Calculated properties

| compound | system | theory | remark | electronic energy of the post-reactive complex measured from the reactants at infinite separation [kJ mol⁻¹] |
|---|---|---|---|---|
| breaking of the Ge-Si bond in a cluster model of SiGe, Ge(SiH3)(OH)2-SiH3, by HF with H3O⁺ participation in the aqueous phase | associative reaction path, 1 M etchant as a preformed complex, 3 added explicit waters | ωB97M-V/SMD//B3LYP-D4 | this method missed its lab check | -88.8 |
| the aqueous cleavage of the Si-O bond of Si(OH)3-OSiF3 (a cluster model of SiO2) by water (helped by H3PO4) | 3 further explicit waters, etchant at 1 mol/L, associative path | ωB97M-V/SMD//B3LYP-D4 | this method missed its lab check | -32.6 |
| Ti–N bond cleavage in Ti(OH)3-NH2 (a cluster model of an oxidized titanium nitride surface) by H3PO4 in aqueous solution | 1 M etchant, 3 more waters treated explicitly, bond from the metal to the incoming group forms first | ωB97M-V/SMD//B3LYP-D4 | this method missed its lab check; includes the metal's uptake of water; the metal may hold too few waters | -123.2 |
| the aqueous cleavage of the Si-N bond of Si(OSiH3)2(OH)-NHSiH3 (a cluster model of silicon oxynitride) by OH⁻ | 3 further explicit waters, etchant at 1 mol/L, associative path | ωB97M-V/SMD//B3LYP-D4 | this method missed its lab check | -112.3 |